* Ga2Te5 (#12): r²SCAN+rVV10 intralayer electron effective mass 0.58 m_0, n-type DOS effective mass 0.93 m_0, effective density of states at the conduction band edge at room temperature 2.3e+19 per cm³, CB1–CB2 separation 0.78 eV, effective mass of a hole (m*h) 0.36 m_0, mh* (∥ layers) 0.31 m_0
* Hf2Al3Ge2 (#12): r²SCAN 5d-projected electron count per Hf site in the occupied bands 3.3, Hf 5d-band center vs. EF (occupied states) -2.49 eV, 3p-projected electron count per Al site in the occupied bands 2.0, Al 3p-band center vs. EF (occupied states) -4.28 eV, 4s-projected electron count per Ge site in the occupied bands 1.3, Ge 4s-band center vs. EF (occupied states) -8.73 eV
* Sr4Ga(CN2)N3 (P21/c): r²SCAN B/G 1.69, speed of longitudinal sound waves 5.07 km s⁻¹, transverse elastic wave velocity vt 2.92 km s⁻¹, Debye sound velocity vD 3.24 km s⁻¹, T_Debye 377 K, minimum lattice contribution to the thermal conductivity 0.93 W/m-K
* Ca2Ag3Sn (#69): r²SCAN nearest-neighbour spacing d(Ag–Ag) 2.74 angstrom, dNN(Ag–Sn) 2.76 angstrom, dNN(Ca–Ag) 3.26 angstrom